DFT results

* Cd3HgS3Se [Cm], (010) surface, 10.4 Å film: HSEsol ionisation energy 6.4 eV
* monoclinic Sc3ZrO6 [P21/m, No. 11], N_O (site 2 of 6), 1 in 24: HSE electronic DOS in a window of about ±0.4 eV centered on the Fermi energy 0.056 states/eV per atom